First-principles data

- Fe3Na2O4N (No. 4): r²SCAN calculated least direct gap 1.83 eV
- Ag3RbS2 (No. 12): PBE calculated least direct gap 0.39 eV